Crystal, Space group, Functional, Result
cubic Ga12AgY4, "Im-3m, no. 229", DFT (r2SCAN), plasma frequency 4.22 eV; rms Fermi velocity 6.13 ×10⁵ m/s; resistivity times mean free path 18.5 ×10⁻¹⁶ Ω m²
orthorhombic Ti6SiC4, "Cmcm, no. 63", DFT (r2SCAN), interband ε2 (0.5 eV) 38; interband ε2 (0.75 eV) 33; interband ε2 (1 eV) 25; interband ε2 (1.25 eV) 21; interband ε2 (1.5 eV) 18; interband ε2 (2 eV) 22
monoclinic CdHgCsF6, "C2/m, no. 12", DFT (r2SCAN), electron density of states mass 13 m_e; effective density of conduction states at 300 K 1.2e+21 per cm³; distance to the next conduction band of its spin 0.00 eV; hole mass 6.2 m_e; hole density of states mass 6.1 m_e; effective density of valence states at 300 K 3.7e+20 per cm³
D019 Fe3Ge, "P63/mmc, no. 194", DFT (r2SCAN), interband ε2 (0.5 eV) 73; interband ε2 (0.75 eV) 40; interband ε2 (1 eV) 32; interband ε2 (1.25 eV) 19; interband ε2 (1.5 eV) 19; interband ε2 (2 eV) 21
Mn6O5F7, P1, r2SCAN+U, mean Bader basin volume (Mn) 8.3 Å³; mean Bader basin volume (O) 13.3 Å³; mean Bader basin volume (F) 12.4 Å³
orthorhombic AlCa3Ge2, "Pnma, no. 62", DFT (r2SCAN), field gradient Vzz (Al) 1.00 ×10²¹ V/m²; field gradient's asymmetry (Al) 0.08; quadrupole coupling size (Al) 3.55 MHz; highest NQR line (Al) 1.06 MHz
Cs3PrY2Se6, C2/m, r2SCAN+rVV10, volume 32.9 Å³ per atom
cubic Sn2Ni, "Fm-3m, no. 225", DFT (r2SCAN), "electrons per atom (filled shells, Ni 3d) 8.9; band centre from the Fermi level (filled shells, Ni 3d) -2.24 eV; electrons per atom (filled shells, Sn 5s) 1.5; band centre from the Fermi level (filled shells, Sn 5s) -7.77 eV; electrons per atom (filled shells, Sn 5p) 2.6; band centre from the Fermi level (filled shells, Sn 5p) -3.97 eV"